DFT results

Ni5GeTe2 (space group I4/mmm), (001) surface by DFT (r2SCAN) -> work function 4.44 eV